{"compound": "cubic rubidium hexaiodoplatinate(111) surface", "system": "6.4 Å thick", "method": "DFT-LDA", "remark": "doubtful: it includes the strain energy of another functional's geometry", "E_surf [J m⁻²]": 0.12}
{"compound": "CuIr(11-20) surface", "space_group": "R-3m, No. 166", "system": "5.3 Å thick", "method": "r2SCAN meta-GGA", "E_surf [J m⁻²]": 2.49}
{"compound": "AlNiCoTi(110) surface", "space_group": "P4mm, No. 99", "system": "8.3 Å thick", "method": "DFT-LDA", "remark": "doubtful: it includes the strain energy of another functional's geometry", "E_surf [J m⁻²]": 1.91}
{"compound": "chalcostibite CuSbS2", "space_group": "Pnma", "system": "(100) surface, 15.0 Å film", "method": "r2SCAN meta-GGA", "E_surf [J m⁻²]": 0.48}
{"compound": "Nb2W5", "space_group": "C2/m", "system": "(001) surface, 10.5 Å film", "method": "r2SCAN meta-GGA", "remark": "doubtful: it includes the strain energy of another functional's geometry", "E_surf [J m⁻²]": 3.54}
{"compound": "SnGeO4", "space_group": "P-421m", "system": "(100) surface, 4.6 Å film", "method": "r2SCAN meta-GGA", "remark": "doubtful: it includes the strain energy of another functional's geometry", "E_surf [J m⁻²]": 1.09}
{"compound": "rutile titanium dioxide(001) surface", "system": "7.4 Å thick", "method": "PBE+U", "remark": "doubtful: it includes the strain energy of another functional's geometry", "E_surf [J m⁻²]": 1.81, "experimental value": "TiO2 (rutile, P42/mnm): mean surface energy = 2.2 J/m² (calorimetry)"}
{"compound": "WTaN2(11-20) surface", "space_group": "P-6m2, No. 187", "system": "8.7 Å thick", "method": "r2SCAN meta-GGA", "remark": "doubtful: it includes the strain energy of another functional's geometry", "E_surf [J m⁻²]": 2.25}
{"compound": "NbZrN2(11-20) surface", "space_group": "P-6m2, No. 187", "system": "4.6 Å thick", "method": "DFT (PBE)", "E_surf [J m⁻²]": 2.29}
{"compound": "NbTiGe4(110) surface", "space_group": "F222, No. 22", "system": "4.3 Å thick", "method": "DFT-LDA", "remark": "doubtful: it includes the strain energy of another functional's geometry", "E_surf [J m⁻²]": 1.56}
{"compound": "Al2CuRu(110) surface", "space_group": "Cmme, No. 67", "system": "4.3 Å thick", "method": "PET-OMAD-S (machine-learned potential)", "E_surf [J m⁻²]": 1.77}
{"compound": "Cu3Ni2(001) surface", "space_group": "Immm, No. 71", "system": "6.2 Å thick", "method": "vdW-DF-C09", "E_surf [J m⁻²]": 2.55}
{"compound": "Fe (iron)", "space_group": "Fm-3m, No. 225", "system": "(111) surface plane, 9.8 Å thick", "method": "DFT (PBE)", "remark": "doubtful: it includes the strain energy of another functional's geometry", "E_surf [J m⁻²]": 2.76, "experimental value": "Fe (δ, Im-3m): mean surface energy = 1.91 J/m² (at melting point, in argon, zero creep)"}
{"compound": "LaTeF(100) surface", "space_group": "P4/nmm, No. 129", "system": "10.6 Å thick", "method": "DFT (PBEsol)", "E_surf [J m⁻²]": 0.63}
{"compound": "L12-ordered AgAu3(111) surface", "system": "9.4 Å thick", "method": "r2SCAN meta-GGA", "E_surf [J m⁻²]": 0.89}
{"compound": "Pb2SeTe", "space_group": "R-3m", "system": "(11-20) surface, 4.4 Å film", "method": "DFT (PBEsol)", "E_surf [J m⁻²]": 0.27}